First-principles data

Q: What does optB88-vdW//r²SCAN+rVV10 give for the reaction O-H* + MoO2Cl2 → O-MoO2Cl* + HCl at a full inhibitor layer of (diethylamino)trimethylsilane (bound by SiMe3(NEt2) + H* → SiC3H9* + C4H11N; 2.8 per nm²) on OH-terminated amorphous SiO₂ (4.1 OH nm⁻²) (1.45 nm² cell) (remark: not checked against measurements; one patch of a glass that a learned potential made; the slab has a lower form)?
A: The ΔETS (vs. separated reactants) is 0.71 eV, the ETS − EIS, with the adsorbed state as initial state (IS) is 1.32 eV, the final-state energy with products adsorbed, relative to reactants at infinite separation is 0.05 eV and the ΔEr for non-interacting reactants going to non-interacting products is 0.28 eV.